Calculations on N_O-N_O in bixbyite In₂O₃ (Ia3̄) (charge +3, spin 1/2, about C1 symmetry, nucleus: N with 1 N at 1.18 Å and 2 In at 2.40 to 2.45 Å, part of the defect and with the most spin) with HSE06 yield a site-projected net spin of p character (PAW sphere) of 0.272 electrons. Calculations on v_O-Hf_Si in alpha-quartz SiO₂ (charge +1, spin 1/2, about C1 symmetry, nucleus: O with 2 Si at 1.59 to 1.65 Å, 1.59 Å from the atom with the most spin) with HSE06 (remark: this charge is never the stable one) yield a site-projected net spin of p character (PAW sphere) of 0.058 electrons. With HSE06, we obtain for the point defect Fe_Si in beta-Si₃N₄ (charge -2, spin 2, about Cs symmetry, nucleus: N with 2 Si at 1.65 Å and 1 Fe at 1.95 Å, 1.95 Å from the atom with the most spin) a site-projected net spin of p character (PAW sphere) of 0.028 electrons. Calculations on Fᵢ-Al_Hf in monoclinic HfO₂ (charge -1, spin 1/2, about C1 symmetry, nucleus: O with 1 O at 2.07 Å, 3 Hf at 2.19 to 2.24 Å and 1 F at 2.36 Å, part of the defect and with the most spin) with HSE06 (remark: this charge is never the stable one) yield a site-projected net spin of p character (PAW sphere) of 0.525 electrons. With HSE06, we obtain for v_O-v_Al in theta-Al₂O₃ (charge -2, spin 1/2, on the Al site with 4 O at a mean 1.77 Å and the O site with 3 Al at a mean 1.83 Å, about Cs symmetry, nucleus: O with 4 Al at 1.81 to 2.02 Å, 1.99 Å from the atom with the most spin) a site-projected net spin of p character (PAW sphere) of 0.036 electrons. With HSE06, we obtain for the point defect Cᵢ in monoclinic ZrO₂ (P2₁/c) (charge +3, spin 1/2, about C1 symmetry, nucleus: O with 4 Zr at 2.10 to 2.32 Å, 2.48 Å from the atom with the most spin) (remark: this charge is never the stable one) a site-projected net spin of p character (PAW sphere) of 0.026 electrons. With HSE06, we obtain for the point defect Oᵢ in alpha-GaN (charge -1, spin 1/2, about Cs symmetry, nucleus: N with 4 Ga at 1.83 to 2.27 Å and 1 O at 2.10 Å, with the most spin) (remark: this charge is never the stable one) a site-projected net spin of p character (PAW sphere) of 0.439 electrons. With HSE06, we obtain for the point defect Hᵢ in cubic Y₂O₃ (charge 0, spin 1/2, about C3 symmetry, nucleus: O with 4 Y at 2.26 to 2.32 Å and 1 H at 2.51 Å, 2.51 Å from the atom with the most spin, mean of 3 alike) (remark: this charge is never the stable one) a site-projected net spin of p character (PAW sphere) of 0.044 electrons. Calculations on the point defect Oᵢ in ordered Hf₀.₅Zr₀.₅O₂ (Pc) (polar orthorhombic phase, Hf and Zr in alternate (001) planes, charge +1, spin 1/2, about C1 symmetry, nucleus: O with 2 Hf at 2.06 to 2.16 Å and 1 Zr at 2.14 Å, 2.54 Å from the atom with the most spin) with HSE06 (remark: this charge is never the stable one) yield a site-projected net spin of p character (PAW sphere) of 0.030 electrons. With HSE06, we obtain for N on O's site next to N on O's site in InGaZnO4 (P2/m) (Ga and Zn ordered in rows, charge +3, spin 1/2, on the O site with 2 Ga and 2 Zn at a mean 1.99 Å and the O site with 1 Ga and 3 In at a mean 2.15 Å, about Cs symmetry, nucleus: N with 1 N at 1.18 Å and 1 In at 2.35 Å, part of the defect and with the most spin) a site-projected net spin of p character (PAW sphere) of 0.332 electrons. Calculations on the point defect N_Al in wurtzite AlN (charge +3, spin 1/2, about Cs symmetry, nucleus: N with 3 N at 1.31 to 1.38 Å, part of the defect, 2.82 Å from the atom with the most spin) with HSE06 yield a site-projected net spin of p character (PAW sphere) of 0.003 electrons. Calculations on Sn on Zn's site in wurtzite ZnO (P63mc) (charge +1, spin 1/2, about C3v symmetry, nucleus: O with 4 Zn at 1.95 to 1.97 Å, 4.99 Å from the atom with the most spin, mean of 3 alike) with HSE06 (remark: probably depends on the cell's size) yield a site-projected net spin of p character (PAW sphere) of 0.003 electrons.